{"formula": "Ga8P5As3", "sg": "P1, #1", "case": "substitutional Sb impurity at the As site (SbAs) (site 3 of 3), substituted fraction x = 1/6", "xc": "vdW-DF-C09", "calculated maximum gap around the Fermi energy [eV]": 1.003, "calculated highest occupied to lowest unoccupied eigenvalue gap [eV]": 1.003}
{"formula": "Ag2Zn2TeO6", "sg": "C2/m", "xc": "HSE06 hybrid DFT", "median energy of optical transitions [eV]": 9.158}
{"formula": "MgLa2Y", "sg": "P4mm", "case": "neutral Y-on-La antisite (next to 8 La and 4 Y), 32-atom cell, from the pure elements", "xc": "DFT (PBEsol)", "E_form [eV]": 0.08}
{"formula": "Bi2Sb2S3Se3", "sg": "Pmc21, #26", "xc": "rVV10", "electron effective mass [m₀]": 0.39}
{"formula": "Sc6AsP2Sb3", "sg": "C2/m, #12", "case": "neutral vacancy on the Sb sublattice (VSb) (site 1 of 2), 36-site supercell, all Δμ = 0 relative to the elemental phases", "xc": "HSE06 hybrid DFT", "remark": "doubtful: it includes the strain energy of another functional's geometry", "E_form [eV]": 2.71}
{"formula": "Sr2Ti2Bi2OF2", "sg": "I4/mmm, #139", "case": "(100) face, t_film = 4.1 Å", "xc": "PBEsol+DMFT", "largest lasting magnetic moment of any d shell in the paramagnetic regime [Bohr magnetons]": 0.754, "max. instantaneous d moment [Bohr magnetons]": 1.615, "mass enhancement factor": 1.841}
{"formula": "V2W", "sg": "P63/mmc, #194", "case": "(10-10) face, t_film = 8.5 Å", "xc": "r2SCAN meta-GGA", "surface energy γ [J/m2]": 3.13}
{"formula": "In4PAsSb2", "sg": "P3m1, #156", "case": "(11-20) face, t_film = 4.4 Å", "xc": "r2SCAN+rVV10", "ionization potential [eV]": 5.43}
{"formula": "Ta2WCu", "sg": "P4/mmm, #123", "case": "(110) face, t_film = 9.2 Å", "xc": "HSE03", "calculated E_g [eV]": 0.00}
{"formula": "LaVO4", "sg": "I41/a, #88", "case": "(001) face, t_film = 8.9 Å", "xc": "r2SCAN meta-GGA", "ionization potential [eV]": 7.06}
{"formula": "A15 Cr", "case": "(001) face, t_film = 8.4 Å", "xc": "DFT (PBEsol)", "vacuum work function [eV]": 4.95, "lab value": "Cr (Im-3m): work function 4.6 eV (clean surface)"}
{"formula": "Hf2S", "sg": "P63/mmc, #194", "case": "substitutional In impurity at the Hf site (InHf), substituted fraction x = 1/16", "xc": "HSE06 hybrid DFT", "electronic density of states near the Fermi level (within about 0.4 eV) [states/eV per atom]": 0.271}
{"formula": "Fe5Ga2Al", "sg": "I4/mmm, #139", "xc": "DFT (PBEsol)", "electronic density of states near the Fermi level (within about 0.4 eV) [states/eV per atom]": 1.128, "spin polarization near the Fermi level [%]": -33.48, "polycrystalline shear modulus in the Voigt-Reuss-Hill approximation [GPa]": 72.84, "Young's modulus E in the Hill approximation [GPa]": 192.7, "elastic stiffness coefficient c11 [GPa]": 330.1, "elastic stiffness coefficient c12 [GPa]": 38.69}
{"formula": "LaPdSi", "sg": "P63/mmc, #194", "case": "substitutional Sn impurity at the Si site (SnSi), substituted fraction x = 1/8", "xc": "r2SCAN meta-GGA", "cell parameter a [Å]": 4.280, "lattice constant c [Å]": 8.717, "⟨d⟩ from the doped site to its 3 NNs [Å]": 2.659, "per-atom volume change ΔV/V_0 [%]": 2.151}
{"formula": "NbW3S6Se2", "sg": "Imm2, #44", "xc": "DFT-LDA", "remark": "doubtful", "electronic density of states near the Fermi level (within about 0.4 eV) [states/eV per atom]": 0.279}
{"formula": "Hf2ZrS4Se2", "case": "neutral vacancy on the Zr sublattice (VZr) in a sheet, 36 atoms per supercell", "xc": "DFT (PBEsol)", "vacuum work function [eV]": 6.19}
{"formula": "Ag2ClBr", "sg": "I-42d, #122", "xc": "HSE06 hybrid DFT", "calculated smallest direct gap [eV]": 2.409}
{"formula": "V2O5", "sg": "C2/m, #12", "xc": "HSE06+D3", "calculated E_g [eV]": 3.47, "lab value": "V2O5 (Pmmn): band gap 2.2 eV (indirect)"}
{"formula": "Mn6Fe2Co3Ge", "sg": "Amm2, #38", "xc": "r2SCAN meta-GGA", "remark": "doubtful: it includes the strain energy of another functional's geometry", "E_mix (ref. Mn6Co5Ge and Mn6Fe5Ge, both Cmmm) [meV atom⁻¹]": -2.695}
{"formula": "TaNb2", "sg": "I4/mmm, #139", "case": "(001) face, t_film = 14.8 Å", "xc": "r2SCAN meta-GGA", "surface energy γ [J/m2]": 2.41}
{"formula": "triclinic CaGe2O5", "case": "substitutional Cu impurity at the Ge site (CuGe) (site 3 of 3), substituted fraction x = 1/8", "xc": "DD-RSH-CAM", "calculated highest occupied to lowest unoccupied eigenvalue gap [eV]": 3.284, "cell spin magnetic moment [Bohr magnetons]": 3, "maximum spin magnetic moment on a single atom [Bohr magnetons]": 1.050}
{"formula": "BaRh2Zn2", "sg": "I4/mmm, #139", "xc": "r2SCAN meta-GGA", "cell volume per atom [Å³ per atom]": 20.4}
{"formula": "Ga3AlAs4", "sg": "P21", "xc": "r2SCAN meta-GGA", "cell parameter a [Å]": 6.959, "b-axis lattice constant [Å]": 6.963, "lattice constant c [Å]": 6.965}
{"formula": "ZrNi3Ge2", "sg": "P63/mmc", "case": "neutral Zr vacancy, 36-atom cell", "xc": "r2SCAN meta-GGA", "mean outward NN displacement Δr around the defect [Å]": -0.044, "largest displacement of a host atom [Å]": 0.207}
{"formula": "MgBi2Te4", "sg": "R-3m, #166", "case": "freestanding sheet, thickness 1 layer", "xc": "HSE06+D3", "ionization potential [eV]": 5.49}
{"formula": "Zr4Ag4Si5Ge3", "sg": "I-42m", "xc": "r2SCAN meta-GGA", "ρ [g/cm³]": 6.879, "average nearest-neighbor distance [Å]": 2.708, "cell parameter a [Å]": 5.403, "lattice constant c [Å]": 19.10, "average distance from Ge to its 8 nearest neighbors [Å]": 2.794, "average distance from Si to its 8 nearest neighbors [Å]": 2.748}
{"formula": "VFe2Pt2", "case": "(001) slab, ~8 Å thick ({110} of the parent tetragonal lattice), outermost Pt replaced by Ir", "xc": "vdW-DF-C09", "remark": "doubtful", "electronic density of states near the Fermi level (within about 0.2 eV) [states/eV per atom]": 1.217, "spin polarization near the Fermi level [%]": -27.46, "maximum spin magnetic moment on a single atom [Bohr magnetons]": 2.702}
{"formula": "SrMg2F6", "sg": "P-31m, #162", "case": "(11-20) face, t_film = 10.5 Å", "xc": "r2SCAN meta-GGA", "CBM depth below vacuum [eV]": 1.82}
{"formula": "PtAl3", "sg": "Pnma, #62", "case": "(110) face, t_film = 7.6 Å", "xc": "r2SCAN meta-GGA", "vacuum work function [eV]": 4.24}
{"formula": "LaRh6Se8", "sg": "R-3, #148", "case": "neutral C in an interstitial position (C_i), 30-site supercell, all Δμ = 0 relative to the elemental phases", "xc": "DFT (PBEsol)", "E_form [eV]": 2.41}
{"formula": "K2NiF4-type Ca2SiO4", "sg": "I4/mmm, #139", "xc": "vdW-DF-C09", "calculated maximum gap around the Fermi energy [eV]": 4.301, "calculated highest occupied to lowest unoccupied eigenvalue gap [eV]": 4.301}
{"formula": "SrAu5Zn", "case": "(100) slab, thickness ≈ 11 Å, Ag substituted for the outermost Au", "xc": "r2SCAN meta-GGA", "vacuum work function [eV]": 4.11}